DFT results

crystal & space group & method & maximum local spin moment [Bohr magnetons] \\
\hline
NiSnO3 & R-3 & GGA-PBEsol & 1.570 \\